DFT results

Within r²SCAN+U, tetragonal NiBaLi₂O₄ (space group I-42m) is found to have a mass per unit volume of 4.44 g/cm³ and a formation energy ΔEcp relative to the most competing phases of 190 meV per atom.
LiBeBN2 (space group I-4m2) was studied in DFT-r2SCAN, where its E_f equals -0.7 eV atom⁻¹.
Mn2Sb2Te5 (space group P-3m1) was studied in r²SCAN+rVV10, where its maximum local magnetic moment equals 4.21 Bohr magnetons, its saturation magnetisation μ_0M_s equals 0.00 T and its E(lowest non-FM order) − E(FM) equals -282 meV per magnetic atom.
EuIr2 (space group P63/mmc) was studied in DFT-r2SCAN, where its E_f equals -0.6 eV atom⁻¹.